Computed values

| Crystal | Case | Method | Remark | Result |
|---|---|---|---|---|
| amorphous In-Ga-O with In:Ga = 1:2 | O atom (bonded to 1 In and 3 Ga; 3.66 Å from the defect) at interstitial H (charge +1; as a hydroxyl; nearest metals Ga at 2.5 Å, Ga at 2.6 Å, In at 2.7 Å, Ga at 2.7 Å and In at 2.9 Å) | r2SCAN | not checked against measurements; a learned potential made the glass; includes a lasting rearrangement of the glass; without the cell's charged background, about 0.2 eV higher per unit of positive charge; with the core hole its sign may differ | initial-state chemical shift of the O 1s binding energy from its mean in the defect-free film 0.34 eV; initial-state O 1s core-level shift (CLS) from the same atom's binding energy in the pristine structure 0.00 eV |
| amorphous In-Ga-Zn oxide (In:Ga:Zn = 1:2:1) | O atom (bonded to 1 In, 2 Ga and 1 Zn; 2.35 Å from the defect) at an O vacancy holding two H (charge 0; as two H on metals; the missing O was bonded to 1 Ga and 3 Zn; nearest metals Zn at 1.7 Å, Zn at 1.9 Å, Zn at 1.9 Å, Ga at 2.4 Å and In at 3.5 Å) | r2SCAN | not checked against measurements; a learned potential made the glass; includes a lasting rearrangement of the glass; with the core hole its sign may differ | initial-state chemical shift of the O 1s binding energy from its mean in the defect-free film 0.38 eV; initial-state O 1s core-level shift (CLS) from the same atom's binding energy in the pristine structure 0.77 eV |
| amorphous In-Zn oxide (In:Zn = 1:3) | O atom (bonded to 2 In and 2 Zn; 3.39 Å from the defect) at interstitial H (charge -1; as a hydroxyl; nearest metals In at 2.4 Å, Zn at 2.5 Å, Zn at 2.6 Å, Zn at 2.8 Å and Zn at 2.9 Å) | r2SCAN | not checked against measurements; a learned potential made the glass; it may ionize in a larger cell; metals trap two of the electrons, and in HSE06 such forms are almost never as stable as charge +1; includes a lasting rearrangement of the glass; without the cell's charged background, about 0.2 eV higher per unit of positive charge; with the core hole its sign may differ | initial-state chemical shift of the O 1s binding energy from its mean in the defect-free film 0.08 eV; initial-state O 1s core-level shift (CLS) from the same atom's binding energy in the pristine structure -0.16 eV |
| amorphous Ga-Zn-O with Ga:Zn = 1:2 | O atom (neighbours Ga at 1.86 Å (which has 4 O), Ga at 1.88 Å (4 O), Zn at 2.02 Å (4 O); 3.78 Å from the defect) at an O vacancy (charge 0; the missing O was bonded to 1 Ga and 2 Zn; nearest metals Zn at 1.4 Å, Ga at 1.5 Å, Zn at 2.2 Å, Ga at 3.2 Å and Ga at 3.5 Å) | r2SCAN | not checked against measurements; a learned potential made the glass; with the core hole its sign may differ | initial-state chemical shift of the O 1s binding energy from its mean in the defect-free film 0.44 eV; initial-state O 1s core-level shift (CLS) from the same atom's binding energy in the pristine structure -0.44 eV |
| amorphous oxide with a metal composition of In:Ga:Zn = 3:1:1 | O atom (bonded to 2 In and 1 Ga; 3.91 Å from the defect) at an O vacancy holding one H (charge -1; as H on metal; the missing O was bonded to 2 In and 1 Zn; nearest metals Ga at 1.1 Å, Zn at 1.8 Å, Zn at 2.0 Å, In at 3.3 Å and Zn at 3.4 Å) | r2SCAN | not checked against measurements; a learned potential made the glass; it may ionize in a larger cell; metals trap two of the electrons, and in HSE06 such forms are almost never as stable as charge +1; without the cell's charged background, about 0.2 eV higher per unit of positive charge; with the core hole its sign may differ | initial-state chemical shift of the O 1s binding energy from its mean in the defect-free film -0.44 eV; initial-state O 1s core-level shift (CLS) from the same atom's binding energy in the pristine structure -0.08 eV |
| low-density amorphous InGaZnO$_4$ (4.75 g/cm³) | O atom (of a hydroxyl; neighbours In at 2.22 Å (which has 5 O), In at 2.27 Å (5 O), In at 2.33 Å (5 O); H at 0.980 Å; 0.98 Å from the defect) at an O vacancy holding two H (charge +2; as one H on metal and a hydroxyl; the missing O was bonded to 2 In, 1 Ga and 1 Zn; nearest metals Ga at 1.9 Å, In at 2.2 Å, In at 2.6 Å, Zn at 2.6 Å and Zn at 3.5 Å) | r2SCAN | not checked against measurements; a learned potential made the glass; without the cell's charged background, about 0.2 eV higher per unit of positive charge; with the core hole its sign may differ | initial-state chemical shift of the O 1s binding energy from its mean in the defect-free film 1.40 eV; initial-state O 1s core-level shift (CLS) from the same atom's binding energy in the pristine structure 1.96 eV |
| amorphous In-Ga-O with In:Ga = 3:1 | O atom (bonded to 2 In and 1 Ga; 3.28 Å from the defect) at interstitial H (charge +1; as a hydroxyl; nearest metals In at 2.6 Å, In at 2.7 Å, In at 2.8 Å, Ga at 2.9 Å and In at 3.5 Å) | r2SCAN | not checked against measurements; a learned potential made the glass; without the cell's charged background, about 0.2 eV higher per unit of positive charge; with the core hole its sign may differ | initial-state chemical shift of the O 1s binding energy from its mean in the defect-free film -0.11 eV; initial-state O 1s core-level shift (CLS) from the same atom's binding energy in the pristine structure 0.06 eV |
| a-In$_2$O$_3$ | O atom (bonded to 4 In; 3.35 Å from the defect) at interstitial H (charge -1; as a hydroxyl; nearest metals In at 2.9 Å, In at 2.9 Å, In at 2.9 Å, In at 3.0 Å and In at 3.0 Å) | r2SCAN | not checked against measurements; a learned potential made the glass; it may ionize in a larger cell; metals trap two of the electrons, and in HSE06 such forms are almost never as stable as charge +1; includes a lasting rearrangement of the glass; without the cell's charged background, about 0.2 eV higher per unit of positive charge; with the core hole its sign may differ | initial-state chemical shift of the O 1s binding energy from its mean in the defect-free film 0.18 eV; initial-state O 1s core-level shift (CLS) from the same atom's binding energy in the pristine structure -0.13 eV |
| amorphous oxide with a metal composition of In:Ga:Zn = 1:4:1 | O atom (bonded to 1 In and 2 Ga; 2.55 Å from the defect) at an O vacancy holding one H (charge -1; as H on metal; the missing O was bonded to 3 Ga; nearest metals Ga at 1.8 Å, Ga at 2.2 Å, Ga at 2.4 Å, Ga at 2.8 Å and Zn at 3.2 Å) | r2SCAN | not checked against measurements; a learned potential made the glass; it may ionize in a larger cell; metals trap two of the electrons, and in HSE06 such forms are almost never as stable as charge +1; without the cell's charged background, about 0.2 eV higher per unit of positive charge; with the core hole its sign may differ | initial-state chemical shift of the O 1s binding energy from its mean in the defect-free film -0.07 eV; initial-state O 1s core-level shift (CLS) from the same atom's binding energy in the pristine structure 0.13 eV |
| amorphous oxide with a metal composition of In:Ga:Zn = 4:2:3 | O atom (bonded to 2 In and 2 Zn; 3.89 Å from the defect) at interstitial H (charge -1; as H on metal; nearest metals In at 1.9 Å, In at 2.1 Å, In at 3.0 Å, Zn at 3.3 Å and Ga at 3.6 Å) | r2SCAN | not checked against measurements; a learned potential made the glass; usually not the lowest form at this charge; without the cell's charged background, about 0.2 eV higher per unit of positive charge; with the core hole its sign may differ | initial-state chemical shift of the O 1s binding energy from its mean in the defect-free film 0.15 eV; initial-state O 1s core-level shift (CLS) from the same atom's binding energy in the pristine structure -0.04 eV |
| amorphous Ga-Zn-O with Ga:Zn = 5:1 | O atom (bonded to 2 Ga and 1 Zn; 3.90 Å from the defect) at interstitial H (charge -1; as H on metal; nearest metals Ga at 1.5 Å, Ga at 2.0 Å, Ga at 3.2 Å, Zn at 3.3 Å and Ga at 3.6 Å) | r2SCAN | not checked against measurements; a learned potential made the glass; usually not the lowest form at this charge; includes a lasting rearrangement of the glass; without the cell's charged background, about 0.2 eV higher per unit of positive charge; with the core hole its sign may differ | initial-state chemical shift of the O 1s binding energy from its mean in the defect-free film 0.63 eV; initial-state O 1s core-level shift (CLS) from the same atom's binding energy in the pristine structure 0.28 eV |
| amorphous In-Zn-O with In:Zn = 1:2 | O atom (neighbours In at 2.07 Å (which has 5 O), In at 2.16 Å (6 O), In at 2.19 Å (5 O), In at 2.24 Å (5 O); 2.63 Å from the defect) at interstitial H (charge -1; as H on metal; nearest metals In at 1.9 Å, In at 1.9 Å, In at 3.1 Å, Zn at 3.1 Å and Zn at 3.2 Å) | r2SCAN | not checked against measurements; a learned potential made the glass; usually not the lowest form at this charge; without the cell's charged background, about 0.2 eV higher per unit of positive charge; with the core hole its sign may differ | initial-state chemical shift of the O 1s binding energy from its mean in the defect-free film -0.08 eV; initial-state O 1s core-level shift (CLS) from the same atom's binding energy in the pristine structure -0.51 eV |
| amorphous oxide with a metal composition of In:Ga:Zn = 2:1:2 | O atom (bonded to 3 In and 1 Zn; 3.77 Å from the defect) at interstitial H (charge -1; as a hydroxyl; nearest metals In at 2.6 Å, In at 2.6 Å, Zn at 2.7 Å, Zn at 2.8 Å and Zn at 3.0 Å) | r2SCAN | not checked against measurements; a learned potential made the glass; it may ionize in a larger cell; metals trap two of the electrons, and in HSE06 such forms are almost never as stable as charge +1; includes a lasting rearrangement of the glass; without the cell's charged background, about 0.2 eV higher per unit of positive charge; with the core hole its sign may differ | initial-state chemical shift of the O 1s binding energy from its mean in the defect-free film 0.26 eV; initial-state O 1s core-level shift (CLS) from the same atom's binding energy in the pristine structure 0.11 eV |
| amorphous In-Ga-Zn oxide (In:Ga:Zn = 2:2:1) | O atom (bonded to 2 In, 1 Ga and 1 Zn; 3.18 Å from the defect) at interstitial H (charge +1; as a hydroxyl; nearest metals In at 2.3 Å, Ga at 2.6 Å, In at 2.6 Å, In at 2.7 Å and Ga at 2.9 Å) | r2SCAN | not checked against measurements; a learned potential made the glass; without the cell's charged background, about 0.2 eV higher per unit of positive charge; with the core hole its sign may differ | initial-state chemical shift of the O 1s binding energy from its mean in the defect-free film -0.36 eV; initial-state O 1s core-level shift (CLS) from the same atom's binding energy in the pristine structure -0.12 eV |
| amorphous Ga-Zn-O with Ga:Zn = 1:5 | O atom (bonded to 1 Ga and 3 Zn; 3.82 Å from the defect) at interstitial H (charge +1; as a hydroxyl; nearest metals Zn at 2.3 Å, Zn at 2.4 Å, Zn at 2.5 Å, Zn at 2.7 Å and Zn at 3.0 Å) | r2SCAN | not checked against measurements; a learned potential made the glass; without the cell's charged background, about 0.2 eV higher per unit of positive charge; with the core hole its sign may differ | initial-state chemical shift of the O 1s binding energy from its mean in the defect-free film 0.53 eV; initial-state O 1s core-level shift (CLS) from the same atom's binding energy in the pristine structure 0.15 eV |
| amorphous HfO2 on amorphous In3GaZn2O8 | model's only O atom bonded to one Ga, one Hf and one Zn in the amorphous In3GaZn2O8 in a stack | PBEsol on HSE06 geometries | atoms' shifts narrowly missed their lab check; one small model of the interface | initial-state contribution to the O 1s binding-energy shift, measured from the mean line inside amorphous In$_3$GaZn$_2$O$_8$ -0.32 eV |